{"formula": "bare Ag(111) following sulfur adsorption, 10.4 × 10¹⁴ cm⁻² S added", "case": "0.86 nm² surface cell", "xc": "r²SCAN+rVV10", "remark": "a rebuilt layer, which a real surface needn't reach", "mean Bader charge before the modification, lifted surface Ag bonded to 2 S of the added atoms [e]": -0.01, "mean net Bader charge after modification, lifted surface Ag atoms bonded to 2 added S atoms [e]": 0.33, "avg. d(Ag–Ag) of intact backbonds before modification (lifted surface Ag bound to 2 added S) [Å]": 2.882, "bond length d_avg after modification (unbroken backbonds to Ag neighbors, lifted surface Ag coordinated to 2 added S) [Å]": 3.052}
{"formula": "monoclinic HfO2", "sg": "P21/c", "case": "Y on Hf's site next to interstitial Li, charge -1, spin 1/2, about C1 symmetry", "xc": "PBEsol on HSE06 geometries", "remark": "this charge is never the stable one", "total spin population on the Hf atoms [electrons]": 0.62, "total spin population on the Li atoms [electrons]": 0.01, "total spin population on the O atoms [electrons]": 0.37, "total spin population on the Y atoms [electrons]": 0.00}
{"formula": "amorphous In-Ga oxide (In:Ga = 1:2)", "case": "O atom (bonded to 3 Ga; 2.58 Å from the defect) at an O vacancy (charge +2; the missing O was bonded to 1 In and 2 Ga; nearest metals Ga at 2.0 Å, Ga at 2.3 Å, In at 2.5 Å, Ga at 2.9 Å and Ga at 3.1 Å)", "xc": "r2SCAN meta-GGA", "remark": "not checked against measurements; a learned potential made the glass; without the cell's charged background, about 0.2 eV higher per unit of positive charge; with the core hole its sign may differ", "initial-state O 1s binding energy relative to the average for oxygen in the defect-free film [eV]": 0.58, "O 1s BE shift (initial state only, same atom, defective minus pristine) [eV]": 0.35}
{"formula": "RhAl", "sg": "Pm-3m", "case": "vacancy-mediated germanium diffusion, substituting for Al, as a complex with a vacant Al site", "xc": "optB86b-vdW on r²SCAN geometries", "remark": "not checked against measurements; an upper bound; activation energies built on it missed their lab check", "migration barrier in all three dimensions [eV]": 2.08, "highest transition-state energy among the impurity hops, referenced to the ground-state impurity–vacancy complex [eV]": 1.57}
{"formula": "(100) surface of LiF", "case": "ligand transfer F* + B(NMe2)3 → NMe2* + BF(NMe2)2, which hands NMe2 to a top Li atom (originally bonded to 5 F), 1.18 nm² surface cell", "xc": "r²SCAN+rVV10", "remark": "not checked against measurements; a surface atom is also pulled from its site; the product has a lower form", "ΔE_rxn (separated reactants → separated products) [eV]": 3.21, "desorption energy of the volatile product [eV]": 0.91}
{"formula": "β-Si3N4", "case": "technetium replacing silicon, charge +2, spin 1/2, about Cs symmetry, nucleus: N with 2 Si at 1.79 Å and 1 Tc at 1.85 Å, 1.85 Å from the atom with the most spin", "xc": "HSE06 hybrid DFT", "smallest-magnitude principal value of the ¹⁴N hyperfine tensor [MHz]": -4.53, "principal component of A(¹⁴N) with the second-largest magnitude [MHz]": -4.65, "principal ¹⁴N hyperfine coupling constant of largest magnitude [MHz]": 28.2, "core polarisation term of the ¹⁴N isotropic HFCC [MHz]": -10.6}
{"formula": "SiH3CH3* → SiH2CH3* + H* on C-precovered, Si-terminated Mo3Si(110) (11.1 C/nm²)", "case": "surface cell area 1.35 nm²", "xc": "harmonic transition-state theory on r²SCAN+rVV10//rev-vdW-DF2", "remark": "the same calculation in rev-vdW-DF2 missed its lab check on clean surfaces' barriers; the surface itself rearranges; the layer rearranges into a lower form than its reference; an adsorbed state may be short-lived; it may split as it lands; the layer has a lower arrangement that the search missed; counts from the reactant's rearranged layer; may include a further rebuilding of the surface", "log₁₀ of the forward rate constant kf (s⁻¹) at 200 °C": 7.6, "log₁₀ of the forward rate constant kf (s⁻¹) at 300 °C": 8.3, "log₁₀ of the forward rate constant kf (s⁻¹) at 400 °C": 8.8}
{"formula": "cubic ZnS (F-43m) with I/(I+S) = 6.25% (1.6×10²¹ cm⁻³)", "case": "non-SOC calculation, ordered array of neutral impurities, host at its undoped r2SCAN lattice constants", "xc": "r2SCAN meta-GGA", "remark": "the same calculation in HSE06 missed its lab check; the sampled k-points may miss some valleys", "upward shift of the absorption onset energy (pristine host, same electron density, uniform neutralising background) [eV]": 1.297, "optical mass m_opt with the donors replaced by host atoms and jellium at the same free-electron count [m0]": 0.504, "bare plasma energy of the jellium-doped host at the same electron density [eV]": 2.09}
{"formula": "added W atom in a-SiCN:H (H content 21 at.%)", "case": "charge state q = 0, lowest-energy site per supercell, averaged over supercells", "xc": "r²SCAN+rVV10 on r²SCAN geometries", "remark": "not checked against measurements; the glass is a bond-switching model; the guest binds to a flaw of the glass in some cells; the glass settled further in some cells", "E_sol vs. bulk W [eV]": 1.04, "incorporation energy relative to an isolated W atom [eV]": -7.31}
{"formula": "HfSiO4", "sg": "I41/amd", "case": "aluminum replacing silicon next to titanium replacing hafnium, charge 0, spin 1/2, about Cs symmetry, nucleus: Si with 4 O at 1.63 Å, 3.19 Å from the atom with the most spin", "xc": "HSE06 hybrid DFT", "remark": "the isotropic part lacks core polarization", "²⁹Si isotropic hyperfine coupling constant [MHz]": 2.09, "anisotropic part b of the silicon-29 hyperfine interaction (where A∥ = a + 2b) [MHz]": -0.35}
{"formula": "reaction Cu(hfac)(vtms)(g) + [AlI3]2(g) + 2 H2(g) → CuAl(s) + Al(hfac)I2(g) + vtms(g) + 4 HI(g)", "case": "hfac: hexafluoroacetylacetonate, vtms: vinyltrimethylsilane, SiC5H12", "xc": "CCSD(T) with measured sublimation enthalpies and rev-vdW-DF2's formation energy of the solid", "enthalpy change of the reaction at 298 K [eV]": 2.78}
{"formula": "gaseous Ti(NH2)3", "case": "name: triamidotitanium", "xc": "binary-encounter-Bethe (BEB) theory on Hartree-Fock orbitals with an ωB97M-V threshold", "remark": "not checked against measurements", "total electron-impact ionization cross section at 8 eV [Å²]": 0.106, "total electron-impact ionization cross section at 10 eV [Å²]": 0.266, "total electron-impact ionization cross section at 12 eV [Å²]": 0.934, "total electron-impact ionization cross section at 15 eV [Å²]": 2.18, "total electron-impact ionization cross section at 20 eV [Å²]": 4.61, "total electron-impact ionization cross section at 30 eV [Å²]": 8.01}
{"formula": "the aqueous cleavage of the Ta-O bond of TaO(OH)2-OTaO(OH)2 (a cluster model of Ta2O5) by H3PO4", "case": "1 further explicit water, etchant at 1 mol/L, a path on which the metal first binds the new group", "xc": "ωB97M-V/C-PCM//B3LYP-D4", "remark": "this method missed its lab check; the metal has fewer neighbors than in many solids, so may react far more easily than its film; the metal may hold too few waters; ωB97M-V's barriers on metals are below measured ones; forms with a further bridge, which can be much lower, were left out", "overall free-energy barrier ΔG‡ (25 °C, largest climb from the reactants or any earlier minimum) [kJ/mol]": 79.4, "per-bond log10 TST rate (rate in s⁻¹) for 1 M etchant at T = 25 °C": -1.1}
{"formula": "SiH3SiH adsorbed on Ni/Si-terminated NiSi(010) (axes b < a < c)", "xc": "RPBE//rev-vdW-DF2", "remark": "the same calculation in rev-vdW-DF2 missed its lab check", "formation energy w.r.t. SiH4(g) + H2(g) [eV]": -0.88}
{"formula": "Ta2O5 (amorphous, 4.7 surface OH per nm²)", "case": "Cl atom (no bond to the surface; accepting 3 H bonds from O) of reacted SiMe3Cl (split into C3H9Si (on O) and Cl (with no bond to the surface)), θ = 0.79 nm⁻²", "xc": "r²SCAN on r²SCAN+rVV10 geometries", "remark": "one small patch, and a learned potential made the glass; the surface is metastable, as it has a lower form; other products may be lower", "Bader effective charge of chlorine in the ground state [e]": -0.73, "Bader charge on Cl in the core-hole state, including the charge of the hole [e]": 0.05, "gain in QTAIM electron population of the adsorbate due to the core hole (exaggerates the charge transfer)": 0.21}
{"formula": "Al8SbAs7", "sg": "F-43m", "case": "Be on Al's site, an ordered alloy, on the 16e site with 3 As + 1 Sb neighbours at a mean 2.49 Å", "xc": "r2SCAN meta-GGA", "dNN(Be–As) at q = -1 [Å]": 2.30, "distance of the Be atom from the lattice site, charge -1 [Å]": 0.02}
{"formula": "ordered AlSb0.5As0.5", "sg": "P-4m2", "case": "potassium replacing aluminum, alloy with an ordered atomic arrangement", "xc": "DD-RSH-CAM", "remark": "a further charge may be stable", "maximum stable charge state [e]": 1, "lowest thermodynamically stable charge state [e]": -2}
{"formula": "gaseous V(SiMe3)Cl3⁻", "case": "triplet, anion of: trichloro(trimethylsilyl)vanadium", "xc": "ωB97X-D3(BJ)", "q_Hirshfeld(V) [e]": 0.16, "net Hirshfeld charge on the TMS ligand [e]": -0.24, "Hirshfeld charge on each Cl atom [e]": -0.30, "Hirshfeld ρs(V)": 1.90, "Hirshfeld spin density on the TMS ligand": -0.04, "spin population (Hirshfeld) of each chlorine atom": 0.05}
{"formula": "interstitial hydrogen in amorphous indium silicon oxide (In:Si = 5:1)", "case": "structure 3, 155 atoms per cell", "xc": "HSE06 (relaxed in HSE06)", "remark": "a learned potential made the glass; not checked against measurements; the RPA puts such levels lower in energy", "energy below the CB edge at which the formation energies of the most stable +1 site and the most stable -1 site cross (hydride only for charge -1) [eV]": -0.74, "CTL (+1/-1) depth from the CBM, most stable site at each charge [eV]": -0.36}
{"formula": "Si", "case": "substitutional tin atom next to nitrogen at an interstitial site, spin magnetic moments of 1 and 0 μB in charge states 0 and -1, respectively, metastable in charge state 0", "xc": "HSE06 hybrid DFT", "remark": "such energies were too low in their lab check", "vertical electron photoionization energy of the defect in charge state -1 [eV]": 0.35, "vertical emission energy for radiative capture of a hole by the defect in charge state -1 [eV]": 0.79}
{"formula": "beta-Ga2O3", "case": "iron replacing gallium next to lithium replacing gallium, charge -2, spin 5/2, on the Ga site with 6 O at a mean 2.00 Å and the Ga site with 6 O at a mean 2.00 Å, about C1 symmetry, nucleus: Fe with 6 O at 1.86 to 2.24 Å, part of the defect and with the most spin", "xc": "HSE06 hybrid DFT", "N↑ − N↓ in the atom's Voronoi cell [electrons]": 4.277, "integrated s spin density inside the atomic PAW sphere [electrons]": 0.012, "site-projected net spin of p character (PAW sphere) [electrons]": 0.026, "atomic d spin population ρd (PAW sphere) [electrons]": 4.201}
{"formula": "substitutional Ge–V_Ru pair diffusion along the Σ3 (112)[1-10] symmetric tilt grain boundary in CsCl-type RuAl", "xc": "r2SCAN meta-GGA", "remark": "not checked against measurements; the defect's lowest form includes an antisite, and might come apart", "defect segregation energy, E_seg, from the RuAl bulk to the boundary (negative for attraction) [eV]": -1.02}
{"formula": "Ge", "sg": "P63/mmc", "case": "hexagonal-diamond structure, in tension along [0001], other stresses relaxed", "xc": "r2SCAN meta-GGA", "transverse strain along [2-1-10] at 1% tensile strain [%]": -0.1, "transverse strain along [2-1-10] at 2.5% tensile strain [%]": -0.2, "transverse strain along [2-1-10] at 5% tensile strain [%]": -0.4, "transverse strain along [2-1-10] at 7.5% tensile strain [%]": -0.6, "transverse strain along [2-1-10] at 10% tensile strain [%]": -0.7, "transverse strain along [2-1-10] at 12.5% tensile strain [%]": -0.8}
{"formula": "[TeOF4]2- (solvent: water)", "case": "sq. pyramidal, singlet", "xc": "ωB97M-V/SMD//B3LYP-D4 with 12 explicit outer waters", "total IAO charge on the outer water molecules [e]": -0.55}